Simulation summary

[r2SCAN+rVV10] Ra4AsI5 in Immm: average Bader volume of Ra = 34.8 Å^3, average Bader volume of As = 52.8 Å^3, average Bader volume of I = 56.9 Å^3
[r²SCAN] Ba2Mg6CuZn in Fm-3m: average Bader volume of Ba = 33.7 Å^3, average Bader volume of Mg = 15.3 Å^3, average Bader volume of Cu = 59.8 Å^3, average Bader volume of Zn = 59.2 Å^3
[r²SCAN] Pt8AuB5 in C2/m: average Bader volume of Pt = 16.6 Å^3, average Bader volume of Au = 19.3 Å^3, average Bader volume of B = 6.0 Å^3
[r²SCAN] ZnGa5Al4 in I4: average Bader volume of Zn = 17.2 Å^3, average Bader volume of Ga = 21.4 Å^3, average Bader volume of Al = 13.8 Å^3
[r2SCAN+rVV10] TlLa5Se8 in I-4: average Bader volume of Tl = 26.3 Å^3, average Bader volume of La = 21.6 Å^3, average Bader volume of Se = 30.7 Å^3
[r²SCAN] SrRhP in P213: average Bader volume of Sr = 18.8 Å^3, average Bader volume of Rh = 23.2 Å^3, average Bader volume of P = 21.5 Å^3
[r²SCAN] Ca6InN5 in P63/mcm: average Bader volume of Ca = 14.2 Å^3, average Bader volume of In = 23.4 Å^3, average Bader volume of N = 22.8 Å^3
[r²SCAN] tripotassium sodium disulfate (K3Na(SO4)2) in P-3m1: average Bader volume of K = 18.6 Å^3, average Bader volume of Na = 8.1 Å^3, average Bader volume of S = 3.5 Å^3, average Bader volume of O = 16.4 Å^3
[r²SCAN] Ba2Mg12Al5 in R-3m: average Bader volume of Ba = 30.4 Å^3, average Bader volume of Mg = 12.9 Å^3, average Bader volume of Al = 47.9 Å^3
[r²SCAN] TaMnB in P-62m: average Bader volume of Ta = 12.0 Å^3, average Bader volume of Mn = 10.7 Å^3, average Bader volume of B = 10.2 Å^3
[r²SCAN] PuB2C in R-3m: average Bader volume of Pu = 18.0 Å^3, average Bader volume of B = 7.5 Å^3, average Bader volume of C = 12.9 Å^3
[r²SCAN] La3Ru4Sn13 in Pm-3n: average Bader volume of La = 22.6 Å^3, average Bader volume of Ru = 20.9 Å^3, average Bader volume of Sn = 24.9 Å^3
[r²SCAN] LuScCoSi2 in C2/m: average Bader volume of Lu = 15.5 Å^3, average Bader volume of Sc = 11.0 Å^3, average Bader volume of Co = 15.5 Å^3, average Bader volume of Si = 20.8 Å^3
[r²SCAN] Ti2MnPt in P4/mmm: average Bader volume of Ti = 10.4 Å^3, average Bader volume of Mn = 16.0 Å^3, average Bader volume of Pt = 23.9 Å^3
[r²SCAN] CaCo2P2 in P-3m1: average Bader volume of Ca = 12.9 Å^3, average Bader volume of Co = 12.6 Å^3, average Bader volume of P = 19.9 Å^3
[r²SCAN] double perovskite LiSr2ReO6 in Fm-3m: average Bader volume of Li = 2.8 Å^3, average Bader volume of Sr = 15.9 Å^3, average Bader volume of Re = 8.2 Å^3, average Bader volume of O = 13.0 Å^3